sigma-5 (210)[001] symmetric tilt grain boundary in fcc Ir with Mn impurity, substituting on the most open Ir site, one solute atom per 0.83 nm²; r2SCAN (remark: this method missed its lab check); segregation energy from a substitutional site in bulk Ir (negative if bound): -0.11 eV